DFT results

HISS predicts that a (110)-oriented surface of W$_5$As$_4$ in I4/m (film thickness 13.6 Å) (remark: doubtful: it includes the strain energy of another functional's geometry) has a surface energy of 1.23 J/m2.
HISS+SOC gives a (11$\bar{2}$0)-oriented surface of cadmium metastannate (CdSnO$_3$) in R3c (film thickness 11.1 Å) (remark: doubtful: it includes the strain energy of another functional's geometry) a surface energy of 1.36 J/m2.